Calculated properties

lead manganese oxide PbMn2O6 [P-31m, #162]; r2SCAN+U; calculated least direct gap: 1.36 eV